Calculated properties

Q: What does GGA-PBE give for the (010) surface of orthorhombic Pt2Nb (Immm) (8.0 Å thick layer)?
A: The γ_surf is 2.6 J m-2.

Q: What does PET-OMat-S (machine-learned potential) give for the (11-20) surface of trigonal ZrSiC2 (P3m1) (4.9 Å thick layer)?
A: The γ_surf is 1.4 J m-2.

Q: What does PBE+D2 give for the (111) surface of K (Im-3m) (21.4 Å film) (remark: doubtful: it includes the strain energy of another functional's geometry)?
A: The γ_surf is 0.1 J m-2.
Measurements on K (bcc, Im-3m) find a mean surface energy of 0.149 J/m².

Q: What does GGA-PBEsol give for the (11-20) surface of trigonal Ga2InAs2Sb (P3m1) (8.4 Å thick layer)?
A: The γ_surf is 0.5 J m-2.

Q: What does SevenNet-0 (machine-learned potential) give for the (11-20) surface of WC-type NbN (P-6m2) (4.4 Å film)?
A: The γ_surf is 2.1 J m-2.

Q: What does MACE-MPA-0+D3(BJ) (machine-learned potential) give for the (100) surface of monoclinic magnesium metasilicate (C2/m) (5.2 Å thick layer)?
A: The γ_surf is 1.2 J m-2.

Q: What does GGA-PBEsol give for the (110) surface of tetragonal thorium(IV) silicate (I4_1/amd) (7.6 Å thick layer)?
A: The γ_surf is 1.2 J m-2.

Task: estimate the MACE-MPA-0 (machine-learned potential) result for the (001) surface of rock salt nickel monohydride (11.0 Å thick layer).
Answer: γ_surf 2.6 J m-2

Task: estimate the GGA-PBE result for the (110) surface of TiSnTe4 (Imma) (11.4 Å film).
Answer: γ_surf 0.1 J m-2

Task: estimate the r2SCAN+rVV10 result for the (11-20) surface of rhombohedral NiCo (R-3m) (7.3 Å thick layer) (remark: doubtful: it includes the strain energy of another functional's geometry).
Answer: γ_surf 2.8 J m-2

Task: estimate the GGA-PBE result for the (10-10) surface of ScAlN2 (R-3m) (5.3 Å film) (remark: doubtful: it includes the strain energy of another functional's geometry).
Answer: γ_surf 2.6 J m-2

Q: What does MACE-MPA-0+D3(BJ) (machine-learned potential) give for the (010) surface of monoclinic ordered Cd0.5Zn0.5Te (Cm) (4.4 Å thick layer)?
A: The γ_surf is 0.3 J m-2.

Task: estimate the PET-OMAD-S (machine-learned potential) result for the (11-20) surface of trigonal Sn2AuPt (P-3m1) (6.4 Å thick layer).
Answer: γ_surf 1.0 J m-2

Q: What does r2SCAN+rVV10 give for the (100) surface of tetragonal lithium tetrathiophosphate (I-42m) (5.5 Å thick layer)?
A: The γ_surf is 0.6 J m-2.

Q: What does GGA-PBE give for the (11-20) surface of Nb2C (P-3m1) (7.8 Å film)?
A: The γ_surf is 3.0 J m-2.

Task: estimate the r²SCAN result for the (111) surface of cubic Ru3Sb (Pm-3m) (9.0 Å thick layer) (remark: doubtful: it includes the strain energy of another functional's geometry).
Answer: γ_surf 1.2 J m-2

Q: What does MACE-MPA-0+D3(BJ) (machine-learned potential) give for the (001) surface of B1 silver monochloride (8.4 Å thick layer)?
A: The γ_surf is 0.4 J m-2.

Task: estimate the GGA-PBE result for the (100) surface of W4BO (I-4m2) (4.4 Å film).
Answer: γ_surf 1.9 J m-2

Q: What does SevenNet-l3i5 (machine-learned potential) give for the (010) surface of monoclinic NbLaBa2O6 (C2/m) (6.1 Å thick layer)?
A: The γ_surf is 0.8 J m-2.

Q: What does r²SCAN give for the (100) surface of orthorhombic hafnium germanate (Cmmm) (13.1 Å thick layer) (remark: doubtful: it includes the strain energy of another functional's geometry)?
A: The γ_surf is 1.1 J m-2.

Task: estimate the GGA-PBE result for the (010) surface of InGaN2 (Cm) (8.5 Å film).
Answer: γ_surf 1.3 J m-2

Task: estimate the GGA-PBEsol result for the (11-20) surface of trigonal ordered Ga0.5Al0.5N (P3m1) (9.5 Å thick layer) (remark: doubtful: it includes the strain energy of another functional's geometry).
Answer: γ_surf 2.1 J m-2

Q: What does MACE-MPA-0 (machine-learned potential) give for the (111) surface of Pt3Au (Pm-3m) (6.9 Å film)?
A: The γ_surf is 1.3 J m-2.

Task: estimate the r²SCAN result for the (001) surface of tetragonal CsSeO4 (I4_1/amd) (14.6 Å thick layer).
Answer: γ_surf 0.1 J m-2